{"formula": "a-Al₂O₃ slab with 7.2 surface OH per nm²", "case": "reaction [C6H6N]* + Mo(CO)6 → [C6H6N]Mo(CO)5* + CO at a full inhibitor layer of aniline (bound by aniline + OH* → C6H6N* + H2O; 4.5 per nm²), less one molecule per cell,, 10 Pa gas pressure, 1.11 nm² cell", "xc": "transition-state theory on r²SCAN+rVV10", "remark": "not checked against measurements; one patch of a glass that a learned potential made; the slab has a lower form; with estimated vibrations", "Arrhenius activation energy of the reaction from the adsorbed state (250 °C) [eV]": 1.70, "log10 of the prefactor of the reaction from the adsorbed state in s⁻¹ (250 °C)": 12.3, "log10 of the rate constant of the reaction from the adsorbed state in s⁻¹ (250 °C)": -4.1, "log10 of the reverse rate constant in s⁻¹ (250 °C)": 6.1, "log10 of the reaction probability per collision (250 °C)": -17.0}
{"formula": "NH₂/NH-terminated amorphous Si₃N₄ (4.3 NH₂/nm², 4.3 NH/nm²)", "case": "reaction [C11H19O2]* + RuO4 → [C11H19O2]O2RuO2* at a full inhibitor layer of 2,2,6,6-tetramethyl-3,5-heptanedione (enol) (bound by Hthd + NH2* → C11H19O2* + NH3; 1.7 per nm²), less one molecule per cell,, 10 Pa gas pressure, 1.16 nm² cell", "xc": "transition-state theory on rev-vdW-DF2//r²SCAN+rVV10", "remark": "not checked against measurements; its edge-sharing tetrahedra may be unusually reactive; one patch of a glass that a learned potential made; the reference layer relaxed to a lower form; the slab has a lower form; with estimated vibrations", "Arrhenius activation energy of the reaction from the adsorbed state (250 °C) [eV]": 0.43, "log10 of the rate constant of the reaction from the adsorbed state in s⁻¹ (250 °C)": 7.9, "log10 of the reverse rate constant in s⁻¹ (250 °C)": 3.8, "log10 of the forward rate per site in s⁻¹, ignoring the reverse reaction (250 °C)": 2.1}